{"compound": "Y-Pt-Zn compound Y₄Pt₅Zn", "space_group": "C2/m", "method": "r²SCAN", "formation energy [eV/atom]": -1.23}
{"compound": "Fr5HI4", "space_group": "I4", "method": "r²SCAN+rVV10", "formation energy [eV/atom]": -1.37}
{"compound": "Sc-Ga-Al compound Sc₃GaAl₃", "space_group": "Imm2", "method": "r²SCAN", "formation energy [eV/atom]": -0.51}
{"compound": "Fe4AuAl5", "space_group": "P4/mmm", "method": "r²SCAN", "formation energy [eV/atom]": -0.22}
{"compound": "Tb₅C₂Br₉", "space_group": "P2₁/c", "method": "r²SCAN+rVV10", "formation energy [eV/atom]": -1.84}
{"compound": "lead copper oxide (Pb₃CuO₄)", "space_group": "Cmcm", "method": "r²SCAN+rVV10", "formation energy [eV/atom]": -1.07}
{"compound": "Ti-Co-Rh compound Ti₂CoRh", "space_group": "Fm3̄m", "method": "r²SCAN", "formation energy [eV/atom]": -0.59}
{"compound": "scandium selenide (Sc₅Se₂)", "space_group": "C2/c", "method": "r²SCAN", "formation energy [eV/atom]": -0.97}
{"compound": "Sc2Rh3Sn", "space_group": "P-3m1", "method": "r²SCAN", "formation energy [eV/atom]": -0.97}
{"compound": "Mg-Ag-Sn-Bi compound Mg₂Ag₇Sn₂Bi", "space_group": "Cmmm", "method": "r²SCAN", "formation energy [eV/atom]": 0.02}
{"compound": "rubidium rhenium sulfide (Rb₄Re₆S₁₃)", "space_group": "C2/c", "method": "r²SCAN+rVV10", "formation energy [eV/atom]": -0.90}
{"compound": "Sr-Ni compound Sr₂Ni", "space_group": "Pnma", "method": "r²SCAN+rVV10", "formation energy [eV/atom]": 0.02}
{"compound": "platinum chromium rhodium oxide (PtCrRhO₆)", "space_group": "P3̄1c", "method": "r²SCAN", "formation energy [eV/atom]": -1.17}
{"compound": "AgMgCrCl6", "space_group": "P-31c", "method": "r²SCAN+U", "formation energy [eV/atom]": -1.48}
{"compound": "iridium zinc germanide (Ir₆Zn₅Ge)", "space_group": "Cmmm", "method": "r²SCAN", "formation energy [eV/atom]": -0.25}
{"compound": "Ag-Au-In compound AgAu₁₅In₄", "space_group": "P4/mmm", "method": "r²SCAN", "formation energy [eV/atom]": -0.10}
{"compound": "AlSnIrO6", "space_group": "P-31c", "method": "r²SCAN", "formation energy [eV/atom]": -1.79}
{"compound": "GaYRb₂Si₄O₁₂", "space_group": "C2/c", "method": "r²SCAN", "formation energy [eV/atom]": -2.96}
{"compound": "Mg2CdBr6·12H2O", "space_group": "R-3", "method": "r²SCAN+rVV10", "formation energy [eV/atom]": -1.21}
{"compound": "C₁₂H₁₀Dy₂O₁₆", "space_group": "P1̄", "method": "r²SCAN+rVV10", "formation energy [eV/atom]": -1.29}
{"compound": "SrCoB", "space_group": "P4/nmm", "method": "r²SCAN+rVV10", "formation energy [eV/atom]": -0.22}
{"compound": "Ag2GaSbSe4", "space_group": "I-4", "method": "r²SCAN+rVV10", "formation energy [eV/atom]": -0.25}
{"compound": "La-Mg-Rh-Ga compound LaMgRh₂Ga₂", "space_group": "P3̄m1", "method": "r²SCAN", "formation energy [eV/atom]": -0.77}
{"compound": "C₂₃H₁₃Cl₂NO", "space_group": "P1̄", "method": "r²SCAN+rVV10", "formation energy [eV/atom]": -0.05}